First-principles data

PBE0 predicts that Sn substituting for As in Na3AsSe3 in R3c (1 in 4) (remark: doubtful) has a calculated largest energy gap near the Fermi level of 1.638 eV. HISS+SOC predicts that an In-for-Ga substitution (In$_{\mathrm{Ga}}$) (site 6 of 6) in Ga$_{6}$AlP$_{4}$As$_{3}$ in Imm2, no. 44 (1 in 12) has a calculated largest energy gap near the Fermi level of 2.230 eV and a calculated energy separation between the highest filled and lowest empty states of 2.230 eV. GW (G₀W₀@r2SCAN) predicts that lithium niobate-type magnesium titanate has a calculated largest energy gap near the Fermi level of 5.702 eV and a calculated energy separation between the highest filled and lowest empty states of 5.702 eV. In the lab, MgTiO3 (geikielite, R-3) shows a band gap of 3.7 eV. HSE06 predicts that a Nb-for-Cd substitution (Nb$_{\mathrm{Cd}}$) in chalcopyrite cadmium silicon arsenide in I$\bar{4}$2d, no. 122 (1 in 10) has a calculated largest energy gap near the Fermi level of 0.481 eV, a calculated energy separation between the highest filled and lowest empty states of 0.481 eV, a total spin moment per cell of 1 μ_B and a largest on-site spin moment of 0.651 μ_B. When undoped CdSiAs2 (chalcopyrite, I-42d) is measured, the band gap is 1.6 eV (298 K). HSE06 predicts that Al3P2As in P-4m2 has a calculated largest energy gap near the Fermi level of 2.104 eV and a calculated energy separation between the highest filled and lowest empty states of 2.104 eV. HSE06 predicts that barium bismuth oxyborate in P$\bar{1}$, no. 2 has a calculated largest energy gap near the Fermi level of 4.180 eV and a calculated energy separation between the highest filled and lowest empty states of 4.180 eV. DD-r2SCANH predicts that Na$_{2}$HgBr$_{4}$ in Cmmm, no. 65 has a calculated largest energy gap near the Fermi level of 4.279 eV and a calculated energy separation between the highest filled and lowest empty states of 4.279 eV. HSE06 predicts that a neutral Ga-on-P antisite (site 2 of 5) in In3Ga4P5As2 in Cm (42-atom cell) (remark: doubtful) has a calculated largest energy gap near the Fermi level of 0.801 eV.